Compound; Space group; Case; Method; Remark; Formation energy relative to that of H's most stable site (extreme Mo-rich limit, where a native defect costs no energy) [eV]; Formation energy relative to that of H's most stable site (extreme Si-rich limit, where a native defect costs no energy) [eV]; Formation energy relative to that of H's most stable site (chemical potentials midway between their two extremes) [eV]
Mo3Si; Pm-3n; interstitial H; r2SCAN; not checked against measurements; 0.00; 0.00; 0.00